{"compound": "rock-salt scandium antimonide", "system": "1.5 GPa", "method": "PBE+SOC", "density of states within about 0.2 eV of the Fermi level [states/eV per atom]": 0.184, "mean Fermi velocity [10⁵ m/s]": 6.926}
{"compound": "PdSe (palladium(II) selenide)", "space_group": "P4_2/mmc", "method": "GGA-PBE", "density of states within about 0.2 eV of the Fermi level [states/eV per atom]": 0.241, "mean Fermi velocity [10⁵ m/s]": 2.879}
{"compound": "Hf2TaN3", "space_group": "P-6m2", "method": "DFT-LDA", "density of states within about 0.2 eV of the Fermi level [states/eV per atom]": 0.567}
{"compound": "AgMo", "space_group": "Pmma", "system": "with the lattice vectors of MoIr", "method": "GGA-PBE", "density of states within about 0.2 eV of the Fermi level [states/eV per atom]": 0.708, "mean Fermi velocity [10⁵ m/s]": 4.486}
{"compound": "Pt3In", "space_group": "Pm-3m", "system": "on the lattice of Ag3In", "method": "vdW-DF-C09", "density of states within about 0.2 eV of the Fermi level [states/eV per atom]": 0.868, "mean Fermi velocity [10⁵ m/s]": 3.555}
{"compound": "HfMoC2", "space_group": "P-3m1", "method": "GGA-PBE", "density of states within about 0.2 eV of the Fermi level [states/eV per atom]": 0.390, "mean Fermi velocity [10⁵ m/s]": 3.352}
{"compound": "LaAu2B2", "space_group": "I4/mmm", "method": "optB88-vdW", "density of states within about 0.2 eV of the Fermi level [states/eV per atom]": 0.297}
{"compound": "TiAl3 (titanium trialuminide)", "space_group": "Cmmm", "method": "GGA-PBEsol", "density of states within about 0.2 eV of the Fermi level [states/eV per atom]": 0.550, "mean Fermi velocity [10⁵ m/s]": 4.454, "shear modulus (Hill average) [GPa]": 59.29, "Young's modulus (Hill average) [GPa]": 149.7, "Poisson's ratio (Hill average)": 0.263, "longitudinal speed of sound in a polycrystal [km/s]": 7.401, "expt.": "TiAl3 (I4/mmm): Poisson's ratio = 0.18; TiAl3 (tI8, I4/mmm): shear modulus = 93 GPa (polycrystal, average of single-crystal constants); TiAl3 (I4/mmm): Young's modulus = 215 GPa"}
{"compound": "B2 MoTa", "system": "with the lattice vectors of WMo", "method": "GGA-PBE", "density of states within about 0.2 eV of the Fermi level [states/eV per atom]": 0.558, "shear modulus (Hill average) [GPa]": 100.3, "Young's modulus (Hill average) [GPa]": 269.2, "elastic constant C11 [GPa]": 455.1, "elastic constant C12 [GPa]": 198.1, "elastic constant C44 [GPa]": 84.90}
{"compound": "Rh (rhodium)", "system": "10 GPa", "method": "DFT-LDA", "density of states within about 0.2 eV of the Fermi level [states/eV per atom]": 1.207, "mean Fermi velocity [10⁵ m/s]": 6.462}
{"compound": "ZrMo2CN2", "space_group": "P3m1", "system": "with the lattice vectors of Hf2ZrCN2", "method": "WC", "density of states within about 0.2 eV of the Fermi level [states/eV per atom]": 0.667}
{"compound": "PdSiGe", "space_group": "I-4m2", "method": "r²SCAN", "density of states within about 0.2 eV of the Fermi level [states/eV per atom]": 0.505, "mean Fermi velocity [10⁵ m/s]": 7.646, "shear modulus (Hill average) [GPa]": 6.81, "Young's modulus (Hill average) [GPa]": 20.02, "elastic constant C11 [GPa]": 137.2, "elastic constant C12 [GPa]": 105.0}